{"formula": "MgO(100) after 5.7 per nm² O-to-2 Cl replacements on the bare surface", "case": "recoil ejection of Mg from the surface, Mg atom 1.42 Å below the topmost atom, with 6 Mg-Cl bonds to the surface, recoil along the outward surface normal, 1.41 nm² cell, 0 K", "xc": "r2SCAN molecular dynamics", "remark": "not checked against measurements; it probably has to squeeze past another atom; from the kinematics of one elastic head-on hit from behind, so not a sputtering threshold", "minimum He projectile energy E_min for the threshold recoil [eV]": 23.1, "minimum Ne projectile energy E_min for the threshold recoil [eV]": 11.3, "minimum Ar projectile energy E_min for the threshold recoil [eV]": 11.9, "minimum Kr projectile energy E_min for the threshold recoil [eV]": 16.1, "minimum Xe projectile energy E_min for the threshold recoil [eV]": 21.3, "electron energy Ee required to produce the threshold recoil in a head-on elastic collision [keV]": 112}
{"formula": "GaAlAs2 in the P-4m2 structure with 6.25% substitution of Ga by Mg (6.8×10²⁰ cm⁻³)", "case": "chemically ordered alloy, periodic neutral impurities, r2SCAN lattice of the undoped host, spin-orbit coupling neglected", "xc": "TASK on r2SCAN geometries", "remark": "not checked against measurements", "valence band maximum relative to the Fermi level in the undoped crystal with the same hole density and a uniform neutralising background [eV]": 0.192}
{"formula": "W", "sg": "No. 223", "case": "vacancy-mediated scandium diffusion, occupying the W lattice site, associated with a missing W atom", "xc": "optB86b-vdW on r2SCAN geometries", "remark": "not checked against measurements", "migration barrier Em (∥ [010]) [eV]": 3.42, "upper bound on the migration barrier for three-dimensional diffusion [eV]": 3.48, "highest saddle-point energy for solute jumps, relative to the most stable solute–vacancy pair [eV]": 3.42, "Eb(solute–vacancy), with Eb > 0 for attraction [eV]": 0.65}
{"formula": "single Nb atom on freestanding 1T-HfS2 monolayer with one S vacancy in the top S layer", "case": "adsorption geometry, approach from the underside", "xc": "r2SCAN+rVV10", "QTAIM charge of Nb [e]": 0.77, "closest Nb–S distance [angstrom]": 2.37, "closest Nb–Hf distance [angstrom]": 2.94}
{"formula": "diffusion of Mo along the Ru(0001)–TiN(111) coincidence boundary, TiN being N-terminated", "case": "near-coincidence 16:13 cell, rotated through 13.9°, TiN layer under 0.3% and 0.3% in-plane strain", "xc": "RPBE", "remark": "the same calculation in r2SCAN missed its lab check; an idealized interface", "energy change on segregation from the lowest-energy site in bulk Ru (negative if energetically favourable) [eV]": -0.95}
{"formula": "HfO2(001) (monoclinic, hydroxylated, 7.6 bridging OH/nm²)", "case": "band of the bend of OH bonded to two Hf (the highest in wavenumber of 3 such; one mode per cell) at the reacting site before the step O-H* + O-HfCl3* → (O)2HfCl2* + HCl (earlier: HfCl4 binds at O-H and loses Cl as HCl; one surface proton had also moved), simulation cell of 1.1 nm²", "xc": "DFT-PBEsol", "remark": "not checked against measurements", "IIR per cell (E ⊥ surface) [km/mol]": 0.0}
{"formula": "CuAu-I ordered In0.5Ga0.5As", "sg": "No. 115", "case": "vacancy-mediated selenium diffusion on the arsenic sublattice, an ordered alloy, path: the lowest for long-range travel within one plane, charge +2", "xc": "DFT-PBEsol", "remark": "the pair may not be bound; a rival form or path lies close; not checked against measurements", "migration volume (positive if pressure raises the barrier) [Å³]": 7.9, "biaxial strain sensitivity of the activation energy for migration, (001) plane, tension positive [meV/%]": -125, "lowest slope of migration energy versus tensile strain among orientations, uniaxial stress along [100] (tetragonal axes) [meV/%]": -86, "upper limit over orientations of the change in hopping barrier per unit tensile strain, uniaxially stressed along [100] of the tetragonal cell [meV/%]": -28}
{"formula": "an extra Ti atom in amorphous SiO2", "case": "Fermi level at mid-gap", "xc": "PBEsol on r2SCAN geometries", "remark": "not checked against measurements; a learned potential made the glass", "equilibrium charge state [e]": 1}
{"formula": "pristine Cu(111)", "case": "C atom (bonded to 2 H, C and Zn; one of 2 alike) of intact adsorbed ZnEt2, adsorbed at an areal density of 0.67/nm²", "xc": "RPBE ΔSCF on r2SCAN+rVV10 geometries", "remark": "not checked against measurements; at best metastable, as a reacted form is lower", "core-level C 1s binding-energy shift (relative to C bonded to 2 H, C and Zn in gaseous ZnEt2, after adding the adsorbate-free surface's work function) [eV]": -1.77}
{"formula": "gas-phase dissociative ionization e⁻ + MnCp(CO)(N2) → MnCp(CO)⁺ + N2 + 2 e⁻", "xc": "B2GP-PLYP-D3(BJ)//ωB97X-D3(BJ)", "remark": "not checked against measurements; a ground state's spin is unsure; spin-contaminated", "0 K thermochemical threshold energy [eV]": 6.26}
{"formula": "GaN", "sg": "No. 186", "case": "Li interstitial at a threading edge dislocation, Burgers vector 1/3⟨11-20⟩, line along [0001], glide plane (1-100), core structure: 8 ring, one defect per 10.4 Å of line", "xc": "DFT-r2SCAN", "remark": "this method missed its lab check in Si; the clean core has a lower form, which was corrected for; the core shifts or is rebuilt, so it depends on the defects' spacing", "Eb to the dislocation (q = +1, Eb > 0 attractive) [eV]": 2.19}
{"formula": "H-terminated 4H-SiC(0001) (one H per top Si) with 12.2 H per nm² replaced by Cl", "case": "cell area 0.98 nm²", "xc": "r2SCAN+rVV10", "remark": "a rebuilt layer, which a real surface needn't reach; on the hexagonally stacked one of this polytype's two terraces", "mean net atomic charge (Bader) of added Cl with 1 Si neighbors [e]": -0.77, "d_Cl-Si (avg.), added Cl bound to 1 Si [angstrom]": 2.023}